Simulation summary

r²SCAN, with independent particles gives LaRhCu (Imma) (gap: HSE06) a thickness giving an optical density (OD) of 3 at a wavelength of 193 nm of 52 nm, a Re(ñ) of the film at 193 nm of 0.97 and an imaginary part of the film's refractive index at 193 nm of 2.19.
r²SCAN+rVV10 predicts that the (110) surface of CIF3 (Cmce) has an E_surf of 0.1 J/m².
r2SCAN predicts that Li6Au2Zn (No. 166) has an enthalpy of formation of -0.4 eV atom⁻¹.
Boltzmann equation in r²SCAN+rVV10, with Na's mass set to 3 predicts that NaAlPH (No. 186) (temperature: 300, mass of: Na, mass: 3.0) has a share of κ_lat due to interband phonon tunnelling at 300 K (r2SCAN, Boltzmann equation, mass substitution on one element) of 2.07 %, a four-phonon contribution to the total scattering rate of heat-carrying phonons at 300 K with one element's mass modified (BTE, r2SCAN) of 13.9 %, a κ-weighted median phonon MFP at 300 K with mass substitution on one element (Boltzmann transport, r2SCAN meta-GGA) of 32.7 nm, a r2SCAN phonon thermal conductivity in the a direction at 300 K from Boltzmann transport theory with one element's mass artificially altered of 14.38 W/m-K, a b-axis lattice thermal conductivity at 300 K (BTE, r2SCAN) with the atomic mass of one element changed of 14.38 W/m-K and a r²SCAN Boltzmann transport lattice thermal conductivity κ_lat along c at 300 K with an artificial mass for one element of 3.40 W/m-K.
r²SCAN with the coupling to phonons predicts that V5P2N (No. 55) has a linear specific heat coefficient γel (r2SCAN, incl. any SOC correction) of 14.13 mJ/(mol K²).
r2SCAN gives chalcopyrite LiAlTe2 a G of 15 GPa and an elastic modulus of 38 GPa.
G₀W₀@r²SCAN, with spin-orbit coupling where it matters, at 300 K gives CaBi2Ta2O9 (No. 139) (start: r²SCAN, carriers: holes) a hole DOS effective mass (G0W0) of 9.38 mₑ.
r²SCAN, from the optical spectrum gives La2Cu2Sn (No. 65) a conduction-electron plasma energy of 3.63 eV.
PBEsol predicts that BaAu3Bi3 (No. 59) has a bulk modulus of 67 GPa.
Boltzmann transport at a constant relaxation time (r²SCAN's bands fitted to HSE06's, with spin-orbit coupling) gives Al2Te2Se (No. 9) (temperature: 600, bands: hse06, doping: 19) a CRTA Seebeck coefficient α at 600 K for 10¹⁹ cm⁻³ electron doping of -505 μV K⁻¹, an electron conductivity effective mass at 600 K and a carrier concentration of 10¹⁹ cm⁻³ of 0.59 mₑ, a complexity factor at 600 K under 10¹⁹ cm⁻³ electron doping of 8.8, a peak thermoelectric power factor (PF) for electrons at 600 K with a constant relaxation time of 10 fs of 70.1 μW/(cm K²), an n-type PF_max (best axis, 600 K, τ = 10 fs) of 99.1 μW/(cm K²) and a ratio of the maximum n-type power factor along the best axis to the worst-axis power factor at the same carrier concentration and 600 K of 3.4.
PBE0 gives CaHf4N6 (Cmcm) a calculated E_gap of 2.3 eV.
r²SCAN+rVV10 gives BiScTe3 (No. 160) a phonon thermal conductivity along the c axis at 300 K from r2SCAN Boltzmann transport calculations of 0.97 W/m-K, a phonon MFP at 50% of cumulative κL at 300 K from the Boltzmann transport equation with r2SCAN of 35.3 nm and a Γ_4ph/Γ_total of heat-carrying phonons at 300 K (r2SCAN, BTE) of 7.6 %.
r2SCAN gives Cu5As (No. 65) a bulk modulus of 144 GPa.
r2SCAN gives Ta3N(21-30) (No. 182) an E_surf of 2.9 J/m².
r²SCAN+rVV10 gives the (10-1) surface of Sc2NiAs (P21/m) a work function φ of 3.1 eV.
Boltzmann equation in r²SCAN+rVV10, with Ag's mass set to 23 gives cubic AgIn5S8 (temperature: 300, grain: 50, mass of: Ag, mass: 23.0) a κl,avg (T = 300 K, grain size 50 nm, BTE/r2SCAN, mass of one species altered) of 1.44 W/m-K.